Simulation summary

- chalcopyrite BeGeAs2: r2SCAN+rVV10 ρ 4.90 g/cc, ΔE vs. competing phases -66 meV atom⁻¹, cohesive energy of the solid 3.76 eV/atom
- Fe2RhO6B [#6]: r2SCAN+U ρ 5.08 g/cc, ΔE vs. competing phases 47 meV atom⁻¹
- Mo2Bi6O15 [#5]: r2SCAN+D4 ρ 7.85 g/cc, ΔE vs. competing phases 76 meV atom⁻¹ [experiment: Mo2Bi6O15 (P2/c): density = 7.6 g/cm³ (single crystal)]
- Na2HfGeO5 [P4/nmm]: r2SCAN+rVV10 ρ 5.32 g/cc, ΔE vs. competing phases 36 meV atom⁻¹, cohesive energy of the solid 5.60 eV/atom
- GeTeSe [I212121]: r2SCAN+rVV10 ρ 5.03 g/cc, ΔE vs. competing phases 21 meV atom⁻¹, cohesive energy of the solid 3.24 eV/atom [experiment: GeTeSe (α): density = 5.6 g/cm³]
- Ga2AsTe [#164]: r2SCAN+rVV10 ρ 5.35 g/cc, ΔE vs. competing phases 35 meV atom⁻¹, cohesive energy of the solid 3.29 eV/atom
- Ge2S3 [#14]: r²SCAN ρ 3.10 g/cc, ΔE vs. competing phases 31 meV atom⁻¹, cohesive energy of the solid 3.66 eV/atom
- Ta5ZrC5 [#12]: r²SCAN ρ 13.03 g/cc, ΔE vs. competing phases 41 meV atom⁻¹, cohesive energy of the solid 8.34 eV/atom, N(EF) 0.29 per eV per atom
- KHf20HTe8 [P1]: r2SCAN+rVV10 ρ 10.48 g/cc, ΔE vs. competing phases 28 meV atom⁻¹, cohesive energy of the solid 5.74 eV/atom, N(EF) 0.46 per eV per atom
- BaBePO4F [#14]: r²SCAN ρ 4.01 g/cc, cohesive energy of the solid 5.83 eV/atom [experiment: BaBePO4F (babefphite, P1): density = 4.31 g/cm³ (measured specific gravity, natural mineral)]
- silicon ditelluride (SiTe2) [#72]: r2SCAN+rVV10 ρ 4.54 g/cc, ΔE vs. competing phases 32 meV atom⁻¹, cohesive energy of the solid 3.33 eV/atom [experiment: SiTe2 (CdI2 type, P-3m1): density = 4.39 g/cm³ (pycnometry)]
- Ta3KO8 [#63]: r²SCAN ρ 6.49 g/cc, ΔE vs. competing phases 50 meV atom⁻¹, cohesive energy of the solid 6.95 eV/atom
- Mo2SiS6 [#39]: r2SCAN+rVV10 ρ 3.34 g/cc, ΔE vs. competing phases 29 meV atom⁻¹, cohesive energy of the solid 4.80 eV/atom
- CrIn14Ge6S28 [#2]: r2SCANh ρ 4.51 g/cc, ΔE vs. competing phases 91 meV atom⁻¹
- NaMnW2O8 [P-1]: r²SCAN ρ 6.84 g/cc, ΔE vs. competing phases -1 meV atom⁻¹, cohesive energy of the solid 5.87 eV/atom
- AlAu2Sc [#63]: r²SCAN ρ 10.64 g/cc, ΔE vs. competing phases 44 meV atom⁻¹, cohesive energy of the solid 4.34 eV/atom, N(EF) 0.40 per eV per atom
- PtMg5Ca18O24 [#1]: PBE0 ρ 3.84 g/cc
- Mn3Ge2 [#166]: r²SCAN ρ 6.83 g/cc, ΔE vs. competing phases 64 meV atom⁻¹, cohesive energy of the solid 3.61 eV/atom, N(EF) 0.41 per eV per atom
- MoBi6O9Cl6 [#7]: r2SCAN+D4 ρ 7.18 g/cc, ΔE vs. competing phases 31 meV atom⁻¹
- Sn4InSb [#156]: PBEsol ρ 5.69 g/cc, ΔE vs. competing phases 39 meV atom⁻¹, N(EF) 0.14 per eV per atom
- GdNaO2 [#141]: r²SCAN ρ 6.22 g/cc, ΔE vs. competing phases -117 meV atom⁻¹, cohesive energy of the solid 5.65 eV/atom
- Ca3Pb3Bi6Te16 [R-3m]: r2SCAN+rVV10 ρ 7.02 g/cc, ΔE vs. competing phases 63 meV atom⁻¹, cohesive energy of the solid 3.15 eV/atom, N(EF) 0.61 per eV per atom
- Al7Pd16La6 [#225]: r²SCAN ρ 8.41 g/cc, ΔE vs. competing phases 52 meV atom⁻¹, cohesive energy of the solid 4.80 eV/atom, N(EF) 0.66 per eV per atom
- Ga7AuGd8O24 [#2]: r²SCAN ρ 8.35 g/cc, ΔE vs. competing phases 80 meV atom⁻¹, cohesive energy of the solid 5.86 eV/atom